HfSi6 in Cmcm was studied in r2SCAN meta-GGA, where its formation energy equals -0.20 eV per atom. ZnNiZrO5 in Cc was studied in r2SCAN+U, where its volume equals 10.3 Å³ per atom.